With r²SCAN with HSE06 band edges, we obtain for Mo on Cd2SeTe(110) (remark: this method failed a lab check: a barrier's change between two contacts on one III–V crystal; this method failed a lab check: a barrier's change between two nitrides or other such compounds on Si or Ge) an electron Schottky barrier of -0.475 eV and a hole Schottky barrier of 1.57 eV.

Calculations on an AuGa2 contact to BeTe (110) with r²SCAN with HSE06 band edges (remark: this method failed a lab check: a barrier's change between two contacts on one III–V crystal; this method failed a lab check: a barrier's change between two nitrides or other such compounds on Si or Ge) yield an electron Schottky barrier of 1.42 eV and a hole Schottky barrier of 0.988 eV.

With r²SCAN+rVV10 with HSE06 band edges, we obtain for P21/m MoTe2(001) on Fm-3m CaSe(100), fit 2 (remark: this method failed a lab check: a barrier's change between two metals on one substrate) an electron Schottky barrier of 2.32 eV and a hole Schottky barrier of 0.530 eV.

As measured, Au on Ga2O3 (β) has a Schottky barrier for electrons of 1.71 eV (single crystal, (010) face, 300 K, inhomogeneous barrier, methods disagree, internal photoemission). With r²SCAN+rVV10 with HSE06 band edges, we obtain for a film of Au (111) on rhombohedral Ga2O3 (0001) (remark: this method failed a lab check: a barrier's change between two metals on one substrate) an electron Schottky barrier of 2.21 eV and a hole Schottky barrier of 2.42 eV.

With r²SCAN+rVV10 with HSE06 band edges, we obtain for a film of Pt (100) on YInO3 (10-10) (remark: this method failed a lab check: a barrier's change between two metals on one substrate) an electron Schottky barrier of 1.12 eV and a hole Schottky barrier of 2.45 eV.

With r²SCAN+rVV10 with HSE06 band edges, we obtain for a film of RuAl (100) on SrS (100) (remark: this method failed a lab check: a barrier's change between two metals on one substrate) an electron Schottky barrier of 0.887 eV and a hole Schottky barrier of 2.53 eV.

With r²SCAN+rVV10 with HSE06 band edges, we obtain for P63/mcm Ti5Si3(10-10) on Imma Zn2SnO4(100) [spinel (110)] (remark: this method failed a lab check: a barrier's change between two metals on one substrate) an electron Schottky barrier of -0.240 eV and a hole Schottky barrier of 3.06 eV.

Calculations on a film of Pd2B (010) on BaSnO3 (100) with r²SCAN+rVV10 with HSE06 band edges (remark: this method failed a lab check: a barrier's change between two metals on one substrate) yield an electron Schottky barrier of 0.129 eV and a hole Schottky barrier of 2.46 eV.

With r²SCAN+rVV10 with HSE06 band edges, we obtain for Pm-3m TiIr3(100) on Fm-3m SrSe(100) (remark: this method failed a lab check: a barrier's change between two metals on one substrate) an electron Schottky barrier of 0.689 eV and a hole Schottky barrier of 2.25 eV.

With r²SCAN+rVV10 with HSE06 band edges, we obtain for a film of Hf5Te4 (100) on cubic C (111), lattice match 4 (remark: this method failed a lab check: a barrier's change between two metals on one substrate) an electron Schottky barrier of 4.10 eV and a hole Schottky barrier of 1.21 eV.

Calculations on the Ir (110)/ML WS2 junction with r²SCAN+rVV10 with HSE06 band edges (remark: this method failed a lab check: a barrier's change between two contacts, against spectra) yield an electron Schottky barrier of 0.984 eV and a hole Schottky barrier of 1.08 eV.

Calculations on the TiTe2/ML MoSSe (Se side down) junction with r²SCAN+rVV10 with HSE06 band edges (remark: this method failed a lab check: a barrier's change between two contacts, against spectra) yield an electron Schottky barrier of 1.30 eV and a hole Schottky barrier of 0.643 eV.

Calculations on a film of TiN (100) on AgBr (100) with r²SCAN+rVV10 with HSE06 band edges (remark: this method failed a lab check: a barrier's change between two metals on one substrate) yield an electron Schottky barrier of -0.250 eV and a hole Schottky barrier of 2.19 eV.

With r²SCAN+rVV10 with HSE06 band edges, we obtain for a film of bcc W (110) on YAlO3 (001) (remark: this method failed a lab check: a barrier's change between two metals on one substrate) an electron Schottky barrier of 3.10 eV and a hole Schottky barrier of 4.25 eV.

Calculations on a Lu contact to InGaP2 (001) with r²SCAN with HSE06 band edges (remark: this method failed a lab check: a barrier's change between two contacts on one III–V crystal; this method failed a lab check: a barrier's change between two nitrides or other such compounds on Si or Ge) yield an electron Schottky barrier of 0.463 eV and a hole Schottky barrier of 1.27 eV.

With r²SCAN with HSE06 band edges, we obtain for a Hf contact to CdSe (0001) (remark: this method failed a lab check: a barrier's change between two contacts on one III–V crystal; this method failed a lab check: a barrier's change between two nitrides or other such compounds on Si or Ge) an electron Schottky barrier of -0.234 eV and a hole Schottky barrier of 1.65 eV.